Simulation summary

monoclinic IrLi2O4 (No. 13); DFT (r2SCAN); net magnetic moment μ 0.4 μB per atom
tetragonal As2Mn2NaRb (No. 129); DFT (r2SCAN); site magnetic moment (max.) 4.04 Bohr magnetons; spontaneous magnetization 0.00 T; energy by which FM order is favored over the best competing order -400 meV per magnetic atom
TiO2 (Pbcn), start: r²SCAN; GW (G₀W₀@r2SCAN); theoretical band-gap energy 3.6 eV; vs expt.: TiO2 (phase not stated): band gap = 3.2 eV (bulk)
monoclinic Br2FMo (No. 12); r2SCAN+rVV10; formation energy -1.4 eV per atom
monoclinic B4O7Sr (No. 5); DFT-PBE; formation energy -2.6 eV per atom; vs expt.: B4O7Sr (orthorhombic, Pmn21): formation enthalpy = -3332.6 kJ/mol, or -2.8783 eV/atom (298 K)
cubic LiO16YZr7 (No. 216); hybrid DFT (HSE06); net magnetic moment μ 0.0 μB per atom
orthorhombic B2O6SbTl (No. 40); DFT (r2SCAN); net magnetic moment μ 0.0 μB per atom
monoclinic AgIrS6Sn2 (No. 12); r2SCAN+rVV10; formation energy -0.5 eV per atom
monoclinic LuS8TlZr3 (No. 8); hybrid DFT (HSE06); theoretical minimum direct energy gap 1.99 eV
orthorhombic BeHfNi (No. 62); r2SCAN, from the elastic constants; polycrystalline longitudinal sound velocity 4.91 km/s; shear-wave speed in the polycrystal 2.63 km/s; elastic Debye temperature 368 K
trigonal KNaP2Zn2 (No. 164); hybrid DFT (HSE06); atomic volume 22 A^3/atom
tetragonal Co11Si5V4 (No. 87); DFT (r2SCAN); formation energy -0.4 eV per atom
LaPtAs (P63/mmc); r2SCAN+rVV10; atomic volume 22 A^3/atom
orthorhombic CuGeMgO4 (No. 74); DFT (r2SCAN); atomic volume 10 A^3/atom
Ba2CdO2S (R3m); r2SCAN+rVV10; density ρ 5.47 g cm⁻³; signed distance to the hull of all other phases (positive above) 48 meV/atom; cohesive energy per atom 4.61 eV per atom
tetragonal CaCuF4 (No. 140); DFT (r2SCAN); density ρ 3.99 g cm⁻³; signed distance to the hull of all other phases (positive above) -14 meV/atom; cohesive energy per atom 4.64 eV per atom